We ran harmonic transition-state theory on r2SCAN+rVV10//rev-vdW-DF2 on the splitting of surface-bound BOC(CH₃)(CHC(CH₃)(O)) into surface-bound acac and one B adatom on the (100) face of Ir (acac: acetylacetonate) (remark: the same calculation in rev-vdW-DF2 missed its lab check on barriers; the barrier may be too low, as DFT didn't follow the whole path) and found that its log10 of the forward rate constant in s⁻¹ (200 °C) is -0.3, its log10 of the forward rate constant in s⁻¹ (300 °C) is 2.2, its log10 of the forward rate constant in s⁻¹ (400 °C) is 3.9 and its log10 of the backward rate constant in s⁻¹ (300 °C, per site at unit coverages) is 2.7.

We ran PBEsol on a Fe adatom on Mo(211) (remark: the same calculation in r2SCAN+rVV10 missed its lab check on barriers) and found that its hopping diffusion barrier in the easiest direction is 0.486 eV and its barrier for exchange with a surface atom is 1.365 eV.

We ran PBEsol on HSE06 geometries on the complex formed by interstitial gallium and a boron dopant on a gallium site in wurtzite gallium nitride (charge 0, spin 1/2, about Cs symmetry, nucleus: N with 1 B at 1.32 Å and 2 Ga at 1.88 Å, with the most spin) (remark: the sign means little, as η is near 1) and found that its quadrupole coupling eQVzz/h of ¹⁴N is -3.03 MHz.

We ran DD-PBE0 on HSE06 geometries on S on C's site next to Ti on Si's site in 4H-SiC in P63mc (4H polytype, charge 0, spin 1, on the quasi-cubic site of C and the quasi-cubic site of Si, about C3v symmetry) and found that its net spin on all the C atoms is 0.31 electrons, its net spin on all the S atoms is 0.12 electrons, its net spin on all the Si atoms is 0.40 electrons and its net spin on all the Ti atoms is 1.17 electrons.